Simulation summary

According to DFT-r2SCAN, V7WMo4Pd4 in I4mm, no. 107 has an energy relative to the composition-weighted average of V2MoPd and W2MoPd in their P4/nmm forms of -32.30 meV/atom.